Calculated properties

* AgNCS (space group No. 11): rVV10 avg. NN distance (S) 1.655 Å
* Li₂AgPSe₃S (space group No. 8): DFT-r2SCAN avg. NN distance (S) 2.051 Å, avg. NN distance (Se) 2.222 Å